First-principles data

Formula; Symmetry; Method; Volume [Å³/atom]
Ti7WO16; P1; DFT-r2SCAN; 9.8
Co2CuNiP2; P-4m2; DFT-PBEsol; 10.8
Ag5F4Br; I4/m; WC; 15.9
Ba2AuP; Fm-3m; r2SCAN+D3(BJ)-ATM+SOC; 30.0
LaY4Au5; P4/mmm; PET-OMat-S (machine-learned potential); 24.1
Ti4C2PSe; P-6m2; DFT-r2SCAN; 13.0
MnAu6Ag2; C2/m; DFT-PBEsol; 16.6
Ti2FeIn; P4/mmm; SevenNet-0 (machine-learned potential); 16.4
Ba4AgP; P2/m; PET-MAD-S 1.6 (machine-learned potential); 49.9
In3GaAl4Sb7As; Pm; vdW-DF2; 34.2
TaW2Mo5; I4/mmm; TM; 15.9
RuIrO4; I4_1md; DFT-r2SCAN; 10.5